DFT results

- additional F atom in a-Ti₄₂C₁₇N₄₁, average over simulation cells: DFT (r2SCAN) (remark: not checked against measurements; a site's energy may be too low, if the glass itself settled; a cell of the glass isn't fully settled; the settled glass's own saddles weren't calculated, which makes the barrier unsure; a most stable site has a host atom moved to another place, and a lower one may have been missed; the glass itself settled at a site, which makes this unsure; a learned potential made the glass) ZPE correction to the diffusion activation energy -0.01 eV
- additional Cl atom in a-W₂N, average over simulation cells: DFT (r2SCAN) (remark: not checked against measurements; the glass itself settled at a site, which makes this unsure; a cell of the glass isn't fully settled; the settled glass's own saddles weren't calculated, which makes the barrier unsure; a most stable site has a host atom moved to another place, and a lower one may have been missed; an unconverged hop may be higher; the glass itself settled at a saddle, which makes this unsure; leaves out a cell with no converged saddle; a learned potential made the glass) ZPE correction to the diffusion activation energy 0.00 eV
- additional Ar atom in a-Ti₃₅Al₁₅N₅₀, average over simulation cells: DFT (r2SCAN) (remark: not checked against measurements; a site's energy may be too low, if the glass itself settled; a cell of the glass isn't fully settled; the settled glass's own saddles weren't calculated, which makes the barrier unsure; a most stable site has a host atom moved to another place, and a lower one may have been missed; an unconverged hop may be higher; the glass itself settled at a site, which makes this unsure; a learned potential made the glass) ZPE correction to the diffusion activation energy 0.00 eV